compound  space group  functional  result
rhombohedral Co9 Hf1 Mn2  R-3m  DFT (r2SCAN)  sizes of spin moments (with spin-orbit coupling, Hf) 0.37 μB; sizes of spin moments (with spin-orbit coupling, Mn) 3.80 μB; net spin moment (with spin-orbit coupling) 22.56 μB per formula unit
rhombohedral Ge1 Pb3 Se4  R3m  hybrid DFT (HSE06)  theoretical band gap 0.75 eV
apatite-type NaSr3Gd(PO4)3F  -  DFT (r2SCAN)  bulk over shear modulus 2.02; longitudinal sound speed 5.55 km/s; transverse sound speed 3.03 km/s; mean sound speed 3.38 km/s; Debye temperature 423 K; minimum lattice thermal conductivity 1.1 W/(m K)
hexagonal Ca5 Cl1 Cr3 O12  P6_3  r2SCAN+U  quadrupole coupling size (Cl) 8.98 MHz; highest NQR line (Cl) 4.49 MHz
monoclinic Ce1 Mg1 S3  P2_1/m  hybrid DFT (HSE06)  theoretical least direct gap 0.86 eV; theoretical band gap with spin-orbit coupling 0.71 eV; theoretical least direct gap with spin-orbit coupling 0.75 eV
monoclinic Ag1 Ni1 O12 P4  C2/c  r2SCAN+U  elastic constant (C46) -9.7 GPa
triclinic C30H28Cl2N4O2Pt  P-1  r2SCAN+rVV10  field gradient Vzz (O) 19.2 ×10²¹ V/m²; field gradient's asymmetry (O) 0.77; quadrupole coupling size (O) 11.9 MHz; highest NQR line (O) 3.26 MHz; field gradient Vzz (Cl) 21.7 ×10²¹ V/m²; field gradient's asymmetry (Cl) 0.12
triclinic Cu1 O15 V6  P1  r2SCAN+U  energy above hull 17 meV/atom; density 3.80 g/cm³
monoclinic Cu1 Ga1 Mo2 O8  C2/c  r2SCAN shifted to the HSE06 gap  theoretical onset above band gap 0.23 eV; onset of direct absorption at 10 per μm 1.53 eV; direct absorption at 589 nm 31 per μm; efficiency of an ideal solar cell 0.5 μm thick by direct absorption 26.0 %
rhombohedral Ru1 Se1 Th2  R-3m  r2SCAN+rVV10  electrons per atom (filled shells, Se 4p) 4.5; band centre from the Fermi level (filled shells, Se 4p) -4.11 eV
triclinic C10H10N2O4  P-1  r2SCAN+rVV10  hole mass (at 14° from [1−10]) 8.0 m_e; hole mass (at 14° from the normal to the ab plane) 16 m_e; hole mass (at 8° from [110]) 19 m_e
monoclinic Mn1 O5 Se2  C2/c  r2SCAN+U  field gradient Vzz (Mn) 1.01 ×10²¹ V/m²; field gradient's asymmetry (Mn) 0.58; quadrupole coupling size (Mn) 8.06 MHz; highest NQR line (Mn) 2.29 MHz; field gradient Vzz (Se) -37.2 ×10²¹ V/m²; field gradient's asymmetry (Se) 0.48
orthorhombic Al3 Zn1  Cmmm  DFT (r2SCAN)  interband ε2 (0.5 eV) 281; interband ε2 (0.75 eV) 108; interband ε2 (1 eV) 43; interband ε2 (1.25 eV) 24; interband ε2 (1.5 eV) 20; interband ε2 (2 eV) 35
hexagonal K1 Li1 S1  P6_3/mmc  r2SCAN shifted to the HSE06 gap  onset of direct absorption at 1 per μm 3.93 eV; theoretical onset above band gap 0.11 eV; onset of direct absorption at 10 per μm 4.96 eV; direct absorption at 589 nm 0.00 per μm; efficiency of an ideal solar cell 0.5 μm thick by direct absorption 0.1 %
tetragonal Ir3 La2 Si4 Ta1  P-4m2  DFT (r2SCAN)  states at Fermi level with spin-orbit coupling 0.55 per eV per atom; cohesive energy with spin-orbit coupling 6.23 eV/atom
Sr2LaMoO6  C2/m  r2SCAN+U  bulk modulus 129 GPa